DFT results

When the (10-10) surface plane of Mo-Ni compound MoNi<sub>2</sub> [P6/mmm, no. 191] (10.5 Å thick) is calculated with GAM, the N(E) within ~0.2 eV of E<sub>F</sub> is 1.182 states/eV per atom.
When the (10-10) surface plane of Rh-Au-Zn compound Rh<sub>2</sub>Au<sub>3</sub>Zn<sub>4</sub> [P-3m1, no. 164] (7.4 Å thick) is calculated with r2SCAN (remark: doubtful), the N(E) within ~0.2 eV of E<sub>F</sub> is 0.386 states/eV per atom.
We ran r²SCAN+D3(BJ) on the (110) surface plane of palladium selenide Pd<sub>3</sub>Se<sub>4</sub> [C2/m, no. 12] (10.9 Å thick) and found that its N(E) within ~0.2 eV of E<sub>F</sub> is 0.436 states/eV per atom.
When the (100) surface plane of Mg-Pt-In compound MgPtIn [I4mm, no. 107] (8.7 Å thick) is calculated with PBEsol, the N(E) within ~0.2 eV of E<sub>F</sub> is 0.352 states/eV per atom.
We ran HSE06 on the (001) surface plane of Pd-Cu-Sn compound PdCuSn [I4/mmm, no. 139] (20.3 Å thick) (remark: doubtful) and found that its N(E) within ~0.2 eV of E<sub>F</sub> is 0.348 states/eV per atom.
When the (100) surface plane of scandium nickel aluminum nitride ScNiAlN [P4/nmm, no. 129] (5.0 Å thick) is calculated with r²SCAN+rVV10, the N(E) within ~0.2 eV of E<sub>F</sub> is 0.782 states/eV per atom.
When the (11-20) surface plane of Au-Sn-Bi compound AuSn<sub>2</sub>Bi [R-3m, no. 166] (6.4 Å thick) is calculated with r2SCAN (remark: doubtful), the N(E) within ~0.2 eV of E<sub>F</sub> is 0.527 states/eV per atom.
When the (010) surface plane of silver aluminum telluride Ag<sub>2</sub>AlTe<sub>3</sub> [Cc, no. 9] (13.3 Å thick) is calculated with r²SCAN+SOC, the N(E) within ~0.2 eV of E<sub>F</sub> is 0.596 states/eV per atom.
When a (110) film of FeCo5Al4 (about 8 Å thick, with Ga for the outermost Al) is calculated with PBEsol, the N(E) within ~0.2 eV of E<sub>F</sub> is 0.697 states/eV per atom, the spin polarisation of the electronic states near the Fermi level is -16.62 % and the max. atomic spin moment m<sub>s</sub> is 2.853 μB.
When the (110) surface plane of Sc-Ag-Cu compound Sc<sub>4</sub>AgCu [P4/mmm, no. 123] (9.1 Å thick) is calculated with r2SCAN (remark: doubtful), the N(E) within ~0.2 eV of E<sub>F</sub> is 1.002 states/eV per atom and the max. atomic spin moment m<sub>s</sub> is 0.303 μB.
We ran r2SCAN on the (11-20) surface of TaMo2C [P63/mmc] (6.0 Å film) (remark: doubtful: the cells may differ in a second way, such as a distortion that only some of them made, so their differences needn't come from the stated change) and found that its N(E) within ~0.2 eV of E<sub>F</sub> is 0.666 states/eV per atom.
When the (100) surface of ZrCuGa [Pnma] (6.5 Å film) is calculated with LDA, the N(E) within ~0.2 eV of E<sub>F</sub> is 1.081 states/eV per atom.
We ran vdW-DF-C09 on the (001) surface of FePd3Cu [Cmcm] (7.7 Å film) and found that its N(E) within ~0.2 eV of E<sub>F</sub> is 0.795 states/eV per atom, its spin polarisation of the electronic states near the Fermi level is -63.46 % and its max. atomic spin moment m<sub>s</sub> is 3.409 μB.
We ran v2-sregTM on the Mg-Y-Au-Cu compound Mg<sub>3</sub>Y<sub>3</sub>AuCu<sub>2</sub> [P-62m, no. 189] and found that its N(E) within ~0.2 eV of E<sub>F</sub> is 0.906 states/eV per atom.
When a (11-20)-oriented Ti<sub>4</sub>C<sub>2</sub>AsP surface [P-6m2, no. 187] (4.7 Å thick) is calculated with HSE06 (remark: doubtful), the N(E) within ~0.2 eV of E<sub>F</sub> is 0.223 states/eV per atom.
When the (010) surface of TiSi [Cmmm] (10.3 Å film) is calculated with r2SCAN, the N(E) within ~0.2 eV of E<sub>F</sub> is 0.675 states/eV per atom.
We ran optPBE-vdW on the (111) surface plane of nickel nitride Ni<sub>8</sub>N [Fm-3m, no. 225] (16.4 Å thick) and found that its N(E) within ~0.2 eV of E<sub>F</sub> is 1.467 states/eV per atom, its spin polarisation of the electronic states near the Fermi level is -43.37 % and its max. atomic spin moment m<sub>s</sub> is 0.675 μB.
We ran PBEsol on the (11-20) surface of Cu2Al [P-3m1] (8.2 Å film) (remark: doubtful) and found that its N(E) within ~0.2 eV of E<sub>F</sub> is 0.394 states/eV per atom.
When the (0001) surface plane of palladium telluride Pd<sub>3</sub>Te<sub>2</sub> [R32, no. 155] (10.6 Å thick) is calculated with HSE06, the N(E) within ~0.2 eV of E<sub>F</sub> is 0.539 states/eV per atom.
When a slab cut parallel to the (110) plane of Sr-La-Ag compound SrLa<sub>4</sub>Ag<sub>5</sub> (thickness of about 8 Å, with substitution of the outermost Ag by Cd) is calculated with PBEsol, the N(E) within ~0.2 eV of E<sub>F</sub> is 1.279 states/eV per atom.
When the (010) surface of Y2Rh2Zn [Immm] (11.6 Å film) is calculated with optB88-vdW, the N(E) within ~0.2 eV of E<sub>F</sub> is 0.550 states/eV per atom.
When the (10-10) surface plane of V-Mo-Cr compound V<sub>3</sub>Mo<sub>2</sub>Cr<sub>4</sub> [P-3m1, no. 164] (3.6 Å thick) is calculated with r2SCAN, the N(E) within ~0.2 eV of E<sub>F</sub> is 1.037 states/eV per atom.
We ran r²SCAN+D3(BJ) on an isolated sheet of Sn<sub>2</sub>NbS<sub>4</sub>Se<sub>2</sub> [C2/m, no. 12] (1 monolayer) and found that its N(E) within ~0.2 eV of E<sub>F</sub> is 0.214 states/eV per atom.
When the (10-10) surface plane of iron boride FeB<sub>4</sub> [P6<sub>3</sub>/mmc, no. 194] (9.9 Å thick) is calculated with PBEsol, the N(E) within ~0.2 eV of E<sub>F</sub> is 0.355 states/eV per atom, the spin polarisation of the electronic states near the Fermi level is 9.31 % and the max. atomic spin moment m<sub>s</sub> is 1.116 μB.